Computed values

With r2SCAN+rVV10, we obtain for a shorted capacitor of polar (Pca21) Hf0.5Zr0.5O2 (001) between Ag(110) electrodes (8 cation planes thick, ordered alloy, fcc Ag strained to fit the film, abrupt single-domain model, polarization counted from cubic fluorite, at the interface that the polarization points toward) (remark: not checked against measurements; the electrode is strained by up to 6.8%; an electrode reconstructed) an areal density of Hf(film)–Ag(electrode) contacts of 12.6 per nm², a closest Hf(film)···Ag(electrode) contact of 2.93 Å and an average length of interfacial contacts between Hf atoms of the film and Ag atoms of the electrode of 3.39 Å.